When a 2D sheet of ZrS2 [R-3m] (number of layers: 3) is calculated with HSE06+D3, the electron band mass is 0.48 m_0. We ran PBEsol on CaCu2SiSe3Te [Cm] and found that its electron band mass is 0.17 m_0. We ran r2SCAN on MgCu2GeSe4 [I-42m] and found that its electron band mass is 0.09 m_0. When a 2D sheet of Ta2WMoO11 [R3m] (1L) is calculated with optB88-vdW, the electron band mass is 0.62 m_0. We ran PBEsol on Cr2CuAgSbS6 [C2] and found that its electron band mass is 0.49 m_0. We ran HSE06+D3 on a 2D sheet of PdP2S6 [C2] (number of layers: 3) (remark: doubtful) and found that its electron band mass is 0.71 m_0. When NaGeP [P63mc] is calculated with r2SCAN, the electron band mass is 0.28 m_0. When MgZn2HgSeTe3 [Pm] is calculated with HSE06, the electron band mass is 0.12 m_0. When CdBr2 [P63mc] is calculated with mTASK, the electron band mass is 0.47 m_0. When Cu2HPS4 [P1] is calculated with r2SCAN (remark: doubtful), the electron band mass is 0.53 m_0. We ran HSE06 on InAlGa2P2Sb2 [P1] (remark: doubtful) and found that its electron band mass is 0.10 m_0. When AlGa3PAs2Sb [P1] is calculated with optB88-vdW, the electron band mass is 0.03 m_0.